Simulation summary

r2SCAN predicts that Ca on Ga's site next to interstitial Li in beta-Ga2O3 (C2/m) (charge 0, on the Ga site with 6 O at 1.94 to 2.07 Å) (remark: such values missed their lab check) has an O 1s XPS binding energy shift from the pristine host (initial-state approximation, one atom 0.6 Å away from the defect center) of -0.44 eV, an O 1s XPS binding energy shift from the pristine host (initial-state approximation, one atom 2.4 Å away from the defect center) of -0.01 eV, an O 1s XPS binding energy shift from the pristine host (initial-state approximation, one atom 2.5 Å away from the defect center) of -0.26 eV, an O 1s XPS binding energy shift from the pristine host (initial-state approximation, one atom 2.7 Å away from the defect center) of -0.52 eV, an initial-state O 1s core-level binding-energy shift relative to the perfect crystal (single atom 3.0 Å from the defect center, lower value of the 2 inequivalent sites at that distance) of 0.18 eV and an initial-state O 1s core-level binding energy shift relative to the pristine crystal for an atom 3.0 Å from the defect center (higher value of 2 inequivalent site types at that distance) of 0.28 eV.